DFT results

Pd4AuCu, (110) thin film, thickness ≈ 12 Å, Li substituted for the outermost Au | optPBE-vdW | density of states within about 0.2 eV of the Fermi energy 1.265 states/eV per atom
tetragonal MgZn2S3 (I-4m2, No. 119), point defect As_S (next to 4 Zn), doped with 16.7% arsenic | DFT-r2SCAN | unit-cell parameter a 3.847 Å | lattice constant c 17.09 Å | ⟨dNN⟩ (dopant site, 4-fold coordination) 2.415 Å | ΔV/V (per-atom volumes) 2.472 %
VRuNiGa (I-4m2), (100) surface, 5.7 Å film | DFT-PBEsol | surface energy σ 2.65 J/m²
orthorhombic MgV5Ru6 (Immm, No. 71), (001) facet, 18.9 Å slab | HSE12s | work function Φ 4.91 eV
tetragonal In2GaAlSb4 (P-4m2, No. 115), neutral point defect Sb_In (site 3 of 3), supercell size: 32 atoms | DFT-r2SCAN | average outward relaxation of the first-neighbor shell around the defect 0.143 Å | largest atomic shift in the host crystal 0.149 Å
tetragonal KNaAl2Si2 (P4mm, No. 99), neutral point defect V_Al, supercell size: 48 atoms | DFT-HSE06 (remark: doubtful) | total spin moment ms of the cell 1 Bohr magnetons
orthorhombic K2CuP (Cmcm, No. 63) | DFT-HSE06 | theoretical largest energy gap near the Fermi level 1.912 eV | theoretical energy separation between the highest filled and lowest empty states 1.912 eV
rhombohedral CaBi2ZrO6 (R3, No. 146), neutral point defect Zr_Bi (site 2 of 2), 30-atom supercell, referenced to the pure elements | r²SCAN+rVV10 | ΔEf -5.32 eV
tetragonal Ti6C2O (P42/mnm, No. 136), (001) facet, 13.7 Å slab | DFT-r2SCAN | theoretical band-gap energy 0.00 eV
tetragonal Zr2NbRh (P4/mmm, No. 123) | DFT-PBEsol | volume per atom 18.3 Å3/atom
orthorhombic ScAgTiS4 (Imma, No. 74) | DFT-PBEsol | volume per atom 19.9 Å3/atom
tetragonal FeAlO4 (I41md, No. 109), (110) facet, 8.7 Å slab | DFT-HSE06 (remark: not the ground state) | theoretical band-gap energy 1.23 eV
orthorhombic PtAu3 (Pmm2, No. 25), point defect Co_Pt, 1 out of 8 | vdW-DF-cx | density of states within about 0.4 eV of the Fermi energy 0.524 states/eV per atom | spin polarisation near the Fermi level -21.15 % | total spin moment ms of the cell 1.993 Bohr magnetons | largest atomic spin magnetic moment 1.921 Bohr magnetons
triclinic Sb4Te4SeS3 (P1, No. 1) | DFT-PBEsol | volume per atom 28.3 Å3/atom
tetragonal SrPd2GeP (I4mm, No. 107), neutral point defect V_P, supercell size: 25 atoms | DFT-r2SCAN | density of states within about 0.4 eV of the Fermi energy 0.426 states/eV per atom
Ru3IrCo3 (P3m1), Ni substituting for Co (site 1 of 6), 5.56% Ni | DFT-PBEsol | density of states within about 0.4 eV of the Fermi energy 1.068 states/eV per atom | spin polarisation near the Fermi level -11.18 % | total spin moment ms of the cell 25.26 Bohr magnetons | largest atomic spin magnetic moment 1.733 Bohr magnetons
tetragonal PtNi5 (P4/mmm, No. 123), (110) facet, 5.5 Å slab | MEAM (force field) | surface energy σ 1.89 J/m²
tetragonal ZrCrB (P4/nmm, No. 129), neutral point defect B_i, 24-atom supercell, referenced to the pure elements | OFR2 | ΔEf 1.11 eV
tetragonal Sr2GaAl7 (P-4m2, No. 115), point defect Sn_Ga, 1 out of 4 | DFT-HSE06 | density of states within about 0.4 eV of the Fermi energy 0.216 states/eV per atom
monoclinic Hf2ZrNbS8 (Pm, No. 6), neutral point defect V_S (site 5 of 8), 24-atom supercell, referenced to the pure elements | PET-OMAD-S (machine-learned potential) (remark: doubtful: it includes the strain energy of another functional's geometry) | ΔEf 3.22 eV
TaWS2Se2 (Cm), sheet, 2 layers | r²SCAN+SOC | density of states within about 0.2 eV of the Fermi energy 0.407 states/eV per atom
rhombohedral CoPd3Ni3 (R3m, No. 160), (11-20) facet, 6.5 Å slab | EAM (force field) | surface energy σ 1.79 J/m²
monoclinic BiNbO4 (C2/c, No. 15) | MACE-MPA-0 (machine-learned potential) | incompressibility 129 GPa
trigonal Nb6CN2 (P-31m, No. 162), (10-10) facet, 9.2 Å slab | DFT-r2SCAN | work function Φ 3.54 eV